Calculated properties

When cubic AgIn3 (Pm-3m, #221) is calculated with r2SCAN, the theoretical band gap is 0.0 eV. When CsTl2PBr6 (R3m) is calculated with HSE06, the theoretical band gap is 2.9 eV. We ran r2SCAN on Ta5GaSi2 (I4/mcm) and found that its theoretical band gap is 0.0 eV. When orthorhombic PrFe2Ga8 (Pbam, #55) is calculated with r2SCAN (remark: 4f levels left out), the theoretical band gap is 0.0 eV. We ran r2SCAN on orthorhombic Ta2NbRu3 (Pmma, #51) and found that its theoretical band gap is 0.0 eV. In experiments on LiIO3 (P63), the band gap is 4.37 eV (298 K). When orthorhombic LiIO3 (Pna2_1, #33) is calculated with HSE06, the theoretical band gap is 5.3 eV. When rhombohedral Cu3ZnCr8Se16 (R3m, #160) is calculated with HSE06, the theoretical band gap is 0.0 eV. When triclinic C36H20N10O10Pb2 (P-1, #2) is calculated with HSE06, the theoretical band gap is 3.6 eV.